Within DFT-HSE06, ordered Y3PtSe1.5S0.5 (C2/m) is found to have a calculated band gap of 0.0 eV. Nb12MoIn3 (Pmmm) was studied in DFT-r2SCAN, where its states at the Fermi level equals 0.97 per eV per atom. Within r2SCAN+rVV10, Cs2CoSe2 (Ibam) is found to have a mean Bader charge (Cs) of 0.76 e, a mean Bader charge (Co) of 0.73 e and a mean Bader charge (Se) of -1.13 e. Within r2SCAN + spin-orbit coupling, polar orthorhombic ZrO2 is found to have a valence spin splitting of 0.00 meV and a conduction spin splitting of 31 meV.